Simulation summary

We ran r²SCAN on hydrogen interstitial defect in a-In-Ga-O, In/Ga = 1/5 (Fermi level at the conduction band edge, relative to ½H2) (remark: a learned potential made the glass; not checked against measurements; some of its traps are shallow in r2SCAN, and may ionise in a larger cell) and found that its standard deviation over sites of the formation energy (charge -1) is 0.34 eV.
When the nearest metal to an H on metal at an O vacancy holding one H (charge +1) in amorphous In-Ga-Zn-O (In:Ga:Zn = 3:1:1) is calculated with LAK ΔSCF on r²SCAN geometries (remark: not checked against measurements; a learned potential made the glass; without the cell's charged background, about 0.2 eV higher per unit of positive charge; some sites include a lasting rearrangement of the glass), the core-level In 3d binding-energy shift (relative to its element's mean in the defect-free film, mean over 5 sites where that is In) is 0.10 eV, the core-level In 3d binding-energy shift (relative to its element's mean in the defect-free film, lowest of 5 sites where that is In) is -0.21 eV and the core-level In 3d binding-energy shift (relative to its element's mean in the defect-free film, highest of 5 sites where that is In) is 0.27 eV.
When the elementary step SiHBr3* + * → SiBr3* + H* on tetragonal WSi2(112) with Si termination is calculated with RPBE//rev-vdW-DF2, the energy of the transition state relative to the gas-phase reactant is 0.77 eV.
When the (P_Si + C_Si) complex in 4H-silicon carbide (4H polytype, +1 charge state, C1 symmetry) is calculated with PBEsol at r²SCAN's lattice, the mean distance from C to 4 C neighbours (for the defect's C) is 1.664 Å and the mean distance from P to 4 C neighbours (for the defect's P) is 1.836 Å.
When the (O_i + H_i) complex in ordered Hf0.5Zr0.5O2 [Pc] (polar orthorhombic phase, Hf and Zr in alternate (001) planes, charge 0, spin 1/2, about C1 symmetry, nucleus: H with 1 O at 0.99 Å and 1 Zr at 2.27 Å, part of the defect, 3.2 Å from the atom with the most spin) is calculated with DD-PBE0 on HSE06 geometries (remark: this charge is never the stable one), the isotropic ¹H hyperfine coupling a is 3.85 MHz, the axial ¹H hyperfine coupling b (A∥ = a + 2b) is 2.25 MHz and the net spin on the atom (in its Voronoi cell) is 0.003 electrons.
When solid C22H49N3Si3 (SMILES C[Si](C)(C)N(C(=NC1CCCCC1)N([Si](C)(C)C)[Si](C)(C)C)C1CCCCC1) (molecular crystal in the P-1 structure, primitive cell of 2 formula units) is calculated with r²SCAN+rVV10//rev-vdW-DF2 (remark: the same calculation in rev-vdW-DF2 missed its lab check on differences between like compounds; melting and decomposition are ignored), the log10 of the vapor pressure in Pa (25 °C) is -6.6, the log10 of the vapor pressure in Pa (150 °C) is 0.5, the log10 of the vapor pressure in Pa (200 °C) is 2.3, the log10 of the vapor pressure in Pa (250 °C) is 3.7 and the sublimation temperature at a vapor pressure of 1 Torr is 469 K.
We ran RPBE on r²SCAN+rVV10 geometries on one ruthenium atom on a free-standing graphene sheet with a double-vacancy defect (remark: not checked against measurements; leaving the opening costs more) and found that its barrier to pass through the sheet from where it lands is 1.66 eV.
When the reaction NH3(g) + CH3* → NH2* + CH4(g) (exchange with a surface group; the molecule's H atom bonds to the surface group's C atom, and the rest of the molecule stays on the surface) at a surface Al atom next to N on otherwise uncovered (10-10) surface of GaN (with an H-terminated N neighbour, 1.32 nm² supercell) is calculated with rev-vdW-DF2//r²SCAN+rVV10 (remark: not checked against measurements), the activation barrier (from the adsorbed state) is 1.29 eV, the transition-state energy (relative to the separated reactants) is -0.27 eV and the reverse barrier (from the adsorbed products) is 0.83 eV.
We ran rev-vdW-DF2 on CH2C* → CH2* + C* on Al/Co-terminated CoAl(110) and found that its C-C distance in the transition state (breaking bond) is 2.20 Å, its magnitude of the transition state's imaginary frequency (rigid slab) is 254 cm-1, its net Bader charge on the adsorbate in the transition state is -1.73 e and its zero-point correction to the forward barrier is -0.08 eV.
We ran binary-encounter-Bethe (BEB) theory on Hartree-Fock orbitals with an ωB97M-V threshold on gaseous IrCp(NH3) (name: ammine(cyclopentadienyl)iridium) (remark: not checked against measurements; Hartree-Fock's electronic state may differ from DFT's) and found that its total electron-impact ionization cross section at 50 eV is 21.9 Å², its total electron-impact ionization cross section at 70 eV is 22.7 Å², its total electron-impact ionization cross section at 100 eV is 21.8 Å², its total electron-impact ionization cross section at 200 eV is 17.1 Å², its total electron-impact ionization cross section at 500 eV is 10.0 Å² and its total electron-impact ionization cross section at 1000 eV is 6.05 Å².
We ran GGA-PBEsol on the band of the symmetric Mo-O stretch of O bonded to Mo (one mode per cell) at the reacting site after the step Ge-H* + MoO2Cl2 → Ge-MoO2Cl* + HCl on H-terminated Ge(100)-(2×1) (one H per dimer atom) (slab model with a cell area of 1.3 nm²) (remark: the product may have lower forms) and found that its mean length of the stretching bonds is 1.688 Å.
We ran a collision-limit estimate on r²SCAN-D4//PBE0-D3(BJ) on the gas-phase reaction [InBr3]2 → 2 InBr3 (remark: not checked against measurements) and found that its log10 of an upper bound on the high-pressure rate constant in s⁻¹ (200 °C) is 6.3, its log10 of an upper bound on the high-pressure rate constant in s⁻¹ (300 °C) is 8.5 and its log10 of an upper bound on the high-pressure rate constant in s⁻¹ (400 °C) is 10.0.
When adsorbed CO on Mo(321) with preadsorbed N at 10.8 atoms/nm² (periodic surface cell of 1.11 square nanometres) is calculated with r²SCAN+rVV10//rev-vdW-DF2 (remark: the same calculation in rev-vdW-DF2 missed its lab check on clean surfaces; the surface itself rearranges; the layer rearranges into a lower form than its reference; the search may have missed a lower arrangement of the layer), the adsorption energy (negative if bound) is -1.77 eV and the change in adsorption energy from the clean surface (positive if weaker) is 0.65 eV.
When the reaction CoCp2 → Co(C5H5)* + C5H5* (CoCp2 = bis(cyclopentadienyl)cobalt) at a full inhibitor layer of acetylacetone (enol) (bound by Hacac → C5H7O2* + ½ H2; 2.7 per nm²) on bare Cu(111) (1.48 nm² cell) is calculated with optB88-vdW//r²SCAN+rVV10 (remark: not checked against measurements; the inhibitors move aside, over an unknown barrier), the reaction energy (from the separated reactants to the adsorbed products) is -0.36 eV.
When the initial uptake of RuO4 after the inhibitor hexafluoroacetylacetone (enol) (100 Pa; a layer with a one-molecule gap in each cell wherever it stays) on pristine Ru(0001) against a methylated amorphous SiO2 model of SiOCH bearing 2.8 Si-CH3 and 1.4 OH groups per nm² (precursor pressure of 10 Pa) is calculated with transition-state theory on r²SCAN+rVV10 (no better than guessing on published processes) (remark: this method missed its lab check on sticking probabilities; first steps on ideal surfaces, not a film's selectivity; one patch of a glass that a learned potential made; the slab may have a lower form; this approach missed its lab check on selectivity; uptake on Ru(0001) may be too high; uptake on SiOCH may be too low), the log10 of the uptake rate on Ru(0001) over that on SiOCH (150 °C) is 13.2, the log10 of the uptake rate on Ru(0001) over that on SiOCH (250 °C) is 11.5 and the log10 of the uptake rate on Ru(0001) over that on SiOCH (350 °C) is 10.2.
We ran rev-vdW-DF2 on Ru(CH3C(CH2)C(CH2)CH2)(CO)3 adsorbed on the Al-terminated RuAl(100) surface (remark: this method missed its lab check; some starts fell apart, so it may be short-lived) and found that its formation energy (against Ru(s), CH4(g), H2O(g) and H2(g)) is 9.06 eV.
When the gas-phase reaction Al(CH3)2Cp → Al(cyclo[CCHCHCHCH])(CH3) + CH4 is calculated with optB88-vdW//PBE0-D3(BJ) (remark: not checked against measurements), the reaction enthalpy at 298 K is 198.6 kJ/mol.
When one Cu-for-Si substitution 4.5 Å deep in CoSi2(111) with Si termination is calculated with BEEF-vdW on rescaled rev-vdW-DF2 geometries (remark: the same calculation in rev-vdW-DF2 missed its lab check on pure metals; the thin clean slab is slightly more stable with its upper planes slid), the substitution energy (Cu taken from solid Cu, Si returned to solid Si) is 1.24 eV and the segregation energy (from the like site 6.1 Å deep, negative if this site is favored) is -0.01 eV.
We ran ωB97M-V//ωB97X-D3(BJ) on gaseous SiMe2F(NHSiMe3) (name: fluorodimethyl(trimethylsilylamino)silane) and found that its N 2p share of the orbital emptied by vertical ionization is 63 %, its C 2p share of the orbital emptied by vertical ionization is 24 % and its root-mean-square radius of the orbital emptied by vertical ionization is 1.8 Å.
When H2* dissociation to 2 H* on Pt(111) is calculated with r²SCAN+rVV10//rev-vdW-DF2 (remark: not checked against measurements), the reaction energy (each species adsorbed separately) is -1.13 eV.
When the Cl/ZrSi2(021) adatom layer (Si-terminated substrate, axes c < a < b) (periodic surface cell of 0.92 square nanometres) is calculated with optB88-vdW//rev-vdW-DF2 (remark: not checked against measurements; the surface itself rearranges; may be far too high, as forms that rebuild the surface were set aside), the mean formation energy per adsorbate (9.8 per nm², against Cl2(g)) is -2.06 eV and the mean formation energy per adsorbate (10.9 per nm², against Cl2(g)) is -1.99 eV.
We ran harmonic transition-state theory on r²SCAN+rVV10//rev-vdW-DF2 on the reaction CH2OH* → HCHO* + H* on Ir(111) (remark: the same calculation in rev-vdW-DF2 missed its lab check on barriers) and found that its log10 of the forward rate constant in s⁻¹ (200 °C) is 6.3, its log10 of the forward rate constant in s⁻¹ (300 °C) is 7.4, its log10 of the forward rate constant in s⁻¹ (400 °C) is 8.2 and its log10 of the backward rate constant in s⁻¹ (300 °C, per site at unit coverages) is 6.3.
When gaseous NiOF (name: fluorooxonickel) is calculated with ωB97M-V//ωB97X-D3(BJ) (remark: not checked against measurements; the double hybrid and the other functionals disagree), the vertical ionization energy is 11.95 eV.
When rutile TiO2 with 2 Al for Ti and 1 O vacancy in 8 formula units (lowest arrangement found, (101) film strained 50% of the way to the lattice of IrO2, space group P1, the ideal rutile cell's axes, single domain at 0 K and fixed strain) is calculated with GGA-PBEsol (remark: the same calculation in r2SCAN+rVV10 missed its lab check; r2SCAN+rVV10 missed a lab check of how strain shifts anatase's soft mode; undoped rutile TiO2 comes out much too soft), the polarization induced by 1 MV/cm (normal to the film, in the softer sense) is 6.03 μC/cm² and the energy density stored at 1 MV/cm (normal to the film, in the softer sense) is 3.00 J/cm³.